Computed values

We ran r2SCAN on Ta2NbW5 (space group I4/mmm) and found that its mean interband ε2 from 800 to 2500 nm is 30. When Ni3Mn2Sb(PO4)6 (space group P1) is calculated with r²SCAN+U, the states at the Fermi level is 0.045 per eV per atom. We ran r2SCAN on Cd2(AsO4)F (space group C2/c) and found that its bulk over shear modulus is 3.00, its longitudinal sound speed is 4.92 km/s, its transverse sound speed is 2.36 km/s, its mean sound speed is 2.66 km/s, its Debye temperature is 326 K and its minimum lattice thermal conductivity is 0.91 W/(m K). We ran r2SCAN on cubic AlCuNiZr (space group F-43m, cubic) and found that its states at the Fermi level per eV per atom of its element (Zr 4d) is 0.61, its states at the Fermi level per eV per atom of its element (Ni 3d) is 0.42, its states at the Fermi level per eV per atom of its element (Cu 3d) is 0.15 and its states at the Fermi level per eV per atom of its element (Al 3p) is 0.26. We ran r²SCAN+rVV10 on trigonal Bi₄Mg₅Ba (space group P-3m1, trigonal) and found that its formation energy is -0.54 eV per atom. We ran r2SCAN on monoclinic TiNaRbO₃ (space group C2/c, monoclinic) and found that its electron effective mass is 2.30 electron masses. When rhombohedral NpCd₂PbO₆ (space group R3, rhombohedral) is calculated with r2SCAN, the distance to the next valence band of its spin is 0.01 eV. When triclinic C₂₂H₁₆AgN₂O₈S₈ (space group P-1, triclinic) is calculated with r²SCAN+rVV10, the wavelength (dip in reflectance) is 690 nm and the reflectance (dip in reflectance) is 6 %.